{"formula": "amorphous In-Ga-Zn oxide (In:Ga:Zn = 5:1:6)", "case": "O atom (bonded to 1 Ga and 2 Zn; 2.92 Å from the defect) at an O vacancy holding one H (charge +1; as H on metal; the missing O was bonded to 3 In and 1 Ga; nearest metals Ga at 1.7 Å, In at 2.4 Å, In at 2.4 Å, In at 2.8 Å and Zn at 3.5 Å)", "xc": "r2SCAN", "remark": "such values missed their lab check; a learned potential made the glass", "C_Q (e²qQ/h) of ¹⁷O [MHz]": 5.29, "EFG tensor asymmetry": 0.33}
{"formula": "monoclinic HfO2", "sg": "P21/c", "case": "interstitial Rh, charge 0, spin 1/2, about C1 symmetry, nucleus: Hf with 7 O at 2.13 to 2.26 Å and 1 Rh at 2.46 Å, 2.46 Å from the atom with the most spin", "xc": "PBEsol on HSE06 geometries", "remark": "this charge is never the stable one", "net unpaired spin inside the atomic Voronoi polyhedron [electrons]": -0.012}
{"formula": "gas-phase electron-impact dissociative ionization of NbF5·py to neutral NbF4·py + F⁺, with 2 electrons outgoing", "case": "py: pyridine", "xc": "PBE0-D3(BJ)//ωB97X-D3(BJ)", "remark": "not checked against measurements", "0 K thermochemical limit for the reaction [eV]": 22.68}
{"formula": "wurtzite AlN", "sg": "P63mc", "case": "Sc on Al's site next to interstitial N, charge +2, spin 1/2, about Cs symmetry, nucleus: Al with 4 N at 1.83 to 1.93 Å, 1.93 Å from the atom with the most spin, mean of 2 alike", "xc": "r²SCAN on HSE06 geometries", "aluminum-27 nuclear quadrupole coupling eQV_zz/h [MHz]": 18.0, "net unpaired spin inside the atomic Voronoi polyhedron [electrons]": 0.029}
{"formula": "tungsten carbide", "sg": "P-6m2, hexagonal", "case": "indium diffusion via vacancies, substitutional on the C site, paired with V_C", "xc": "r2SCAN", "remark": "not checked against measurements", "solute–vacancy binding energy (positive = attractive) [eV]": 0.54}
{"formula": "a bilayer of ZrSSe (Se-Zr-S from the bottom) on ZrSe2 in AbC BaC stacking", "case": "sites lettered from the bottom, anions in capitals, strained to a common lattice", "xc": "optB86b-vdW", "remark": "not checked against measurements", "electrostatic potential jump from the vacuum below to the vacuum above [mV]": -50.5, "interlayer shear mode frequency in the rigid-layer approximation [cm-1]": 14.3, "wavenumber of the rigid-layer breathing mode [cm-1]": 33.5}
{"formula": "gaseous N2H4", "case": "name: hydrazine", "xc": "G0W0@ωB97X-D3(BJ)//ωB97X-D3(BJ)", "remark": "not checked against measurements", "IE of occupied level 4, numbered from the top with degenerate levels merged [eV]": 24.7, "IE of occupied level 5, numbered from the top with degenerate levels merged [eV]": 29.9}
{"formula": "corundum (aluminum oxide)", "case": "hafnium–calcium defect pair (HfAl–CaAl), charge -1, spin 1/2, about C3 symmetry, nucleus: Ca with 6 O at 2.09 to 2.29 Å, part of the defect, 2.83 Å from the atom with the most spin", "xc": "DD-PBE0 on HSE06 geometries", "⁴³Ca nuclear quadrupole coupling constant [MHz]": -4.09, "net unpaired spin inside the atomic Voronoi polyhedron [electrons]": 0.055}
{"formula": "silicon", "sg": "Fd-3m, cubic", "case": "Pd on an interstitial site at the Shockley partial with a 90° angle between Burgers vector and dislocation line, Burgers vector 1/6⟨112⟩, line along ⟨110⟩, glide plane (111), core structure: glide set, with the double-period reconstruction, one defect per 15.4 Å of line", "xc": "r2SCAN", "remark": "this method missed its lab check", "dislocation binding energy for a Fermi level 0.07 eV above the valence band maximum, positive if attractive [eV]": 0.81, "dislocation binding energy for a Fermi level 0.59 eV above the valence band maximum, positive if attractive [eV]": 0.81}
{"formula": "NH2/NH-terminated β-Si3N4(0001) (6.0 NH2 nm⁻², 6.0 NH nm⁻²)", "case": "band of the C-C stretch of CH3 bonded to C (mixed with the rock of CH3 bonded to C; skeletal bend at C bonded to three C and N; the highest in wavenumber of 3 such; 4 modes per cell) at the reacting site after the step N-H* + Mo(NtBu)2(NMe2)2 → N-Mo(NtBu)2(NMe2)* + HNMe2, simulation cell of 1.5 nm²", "xc": "r²SCAN+rVV10", "remark": "the product may have lower forms", "d_avg of the bonds involved in the stretching mode [Å]": 1.533, "interatomic force constant along the bond axis, from the Cartesian Hessian [eV/Å²]": 15.9, "weight of the assigned motion in the band [%]": 52}
{"formula": "SiH3SiHSiH3(ads) on C54-TiSi2(111) (Si-term., 5.9 I/nm² preadsorbed)", "case": "A = 1.36 nm²", "xc": "optB88-vdW//rev-vdW-DF2", "remark": "the same calculation in rev-vdW-DF2 missed its lab check on clean surfaces; the surface itself rearranges; the layer rearranges into a higher form than its reference, and a lower one may exist; the layer has a lower arrangement that the search missed", "E_f (vs. SiH4(g), H2(g)) [eV]": -0.01, "weakening of adsorption relative to the clean surface (positive if weaker) [eV]": 0.68}
{"formula": "hydroxylated MgO(111) (13.1 bridging OH/nm²)", "case": "F atom (in F5W; bonded to W; accepting 2 H bonds from O; one of 5 alike) of reacted WF6 (split into F5OW (with O from the slab, with no bond to the surface) and F (on Mg)), at a coverage of 1.09/nm²", "xc": "PBEsol ΔSCF on r²SCAN+rVV10 geometries", "remark": "not checked against measurements; other products may be lower", "F 1s binding energy shift relative to F bonded to W in gas-phase WF6 [eV]": -5.37}
{"formula": "aqueous conversion of [La(C2H3O2)(OH)(H2O)7]⁺ (tricapped trigonal prismatic, singlet, ligand bound by 1 carboxyl O) to [La(C2H3O2)(OH)(H2O)4]⁺ (capped octahedral, singlet, ligand bound by 2 carboxyl O)", "case": "balanced by liquid water; ligand, in any protonation state: acetate", "xc": "ωB97M-V/SMD//B3LYP-D4 with 12 explicit outer waters and a learned potential's vibrations", "remark": "not checked against measurements; unsure by about 10 kJ/mol", "standard free energy change ΔG° at 25 °C [kJ mol⁻¹]": 31.0}
{"formula": "wurtzite CdSe (P63mc) with Ga on 6.25% of the Cd sites (1.1×10²¹ cm⁻³)", "case": "periodic array of neutral dopants, at the undoped r2SCAN+rVV10 lattice, no spin-orbit coupling", "xc": "r2SCAN", "remark": "the same calculation in HSE06 missed its lab check", "theoretical bandgap shift of the undoped host with the same number of added electrons and a uniform compensating background [eV]": -0.033, "blue shift of the absorption edge of the undoped host at the same electron concentration in jellium [eV]": 1.533, "electron optical effective mass (undoped host, same electron concentration, jellium background) [m0]": 0.469, "unscreened ħω_p (undoped host, same electron count, jellium background) [eV]": 1.80}
{"formula": "step Rh(CH2CHCH2)(CO)2* + O* → Rh(CH2CHCH)(CO)2* + OH* on Rh(211) with a preadsorbed O coverage of 7.5 nm⁻²", "case": "A = 1.07 nm²", "xc": "harmonic transition-state theory on RPBE//rev-vdW-DF2", "remark": "the layer rearranges into a higher form than its reference, and a lower one may exist; may be too fast, as any rise to the separated fragments isn't counted", "log10(kf/s⁻¹) at 200 °C, per site at unit coverages": 2.9, "log10(kf/s⁻¹) at 300 °C, per site at unit coverages": 4.6, "log10(kf/s⁻¹) at 400 °C, per site at unit coverages": 5.8}
{"formula": "ZrO2 in the tetragonal P42/nmc structure with La replacing 6.25% of the cations, charge-balanced by vacancies on 1.56% of the O sites", "case": "epitaxially strained to the (111) plane of the polar phase at +1% biaxial strain, in its own lowest-energy orientation, single Zr30La2O63 SQS", "xc": "PBEsol", "remark": "the same calculation in r2SCAN+rVV10 missed its lab check", "energy relative to the polar orthorhombic Pca2_1 film [meV per formula unit]": -0.5}